Calculated properties

r2SCAN+rVV10 gives I4 Pb1 Sr4 (C2/m) a highest phonon frequency ω$_{max}$ of 158 cm-1, a frequency of the highest longitudinal optical (LO) mode at the Γ point of 158 cm-1, a phonon band center of 80 cm-1, a Debye temperature from the first moment of the phonon density of states of 153 K, a widest phononic band gap of 0 cm-1 and a vibrational zero-point energy of 14.8 meV per atom.
r2SCAN predicts that Ba3(BO3)2 (R-3c) has a highest phonon frequency ω$_{max}$ of 1292 cm-1 and a frequency of the highest longitudinal optical (LO) mode at the Γ point of 1292 cm-1.
r2SCAN predicts that Ga5P3Te2S (Pmm2) has a highest phonon frequency ω$_{max}$ of 392 cm-1, a frequency of the highest longitudinal optical (LO) mode at the Γ point of 392 cm-1, a phonon band center of 204 cm-1, a Debye temperature from the first moment of the phonon density of states of 392 K, a widest phononic band gap of 70 cm-1 and a vibrational zero-point energy of 38.0 meV per atom.
r2SCAN+rVV10 gives Ag2 Si1 Te4 Zn1 (I-42m) a highest phonon frequency ω$_{max}$ of 355 cm-1, a frequency of the highest longitudinal optical (LO) mode at the Γ point of 355 cm-1, a phonon band center of 130 cm-1, a Debye temperature from the first moment of the phonon density of states of 250 K, a widest phononic band gap of 145 cm-1 and a vibrational zero-point energy of 24.2 meV per atom.
r2SCAN gives Ag2 S2 Sr1 (P-3m1) a highest phonon frequency ω$_{max}$ of 275 cm-1, a phonon band center of 134 cm-1, a Debye temperature from the first moment of the phonon density of states of 257 K, a widest phononic band gap of 23 cm-1, a vibrational zero-point energy of 24.9 meV per atom and a specific heat at constant volume at 298 K of 0.325 J/(g K).
r2SCAN predicts that B1 Be2 H1 O4 (Pbca) has a highest phonon frequency ω$_{max}$ of 3600 cm-1, a phonon band center of 785 cm-1, a Debye temperature from the first moment of the phonon density of states of 1506 K, a widest phononic band gap of 2057 cm-1, a vibrational zero-point energy of 146.0 meV per atom and a specific heat at constant volume at 298 K of 1.02 J/(g K).
r2SCAN predicts that As2 In1 La1 O8 (I-4) has a highest phonon frequency ω$_{max}$ of 868 cm-1, a frequency of the highest longitudinal optical (LO) mode at the Γ point of 868 cm-1, a phonon band center of 380 cm-1, a Debye temperature from the first moment of the phonon density of states of 729 K, a widest phononic band gap of 183 cm-1 and a vibrational zero-point energy of 70.7 meV per atom.
r2SCAN predicts that Al1 O6 Te1 Y1 (P-31c) has a highest phonon frequency ω$_{max}$ of 792 cm-1, a frequency of the highest longitudinal optical (LO) mode at the Γ point of 792 cm-1, a phonon band center of 420 cm-1, a Debye temperature from the first moment of the phonon density of states of 805 K, a widest phononic band gap of 15 cm-1 and a vibrational zero-point energy of 78.1 meV per atom.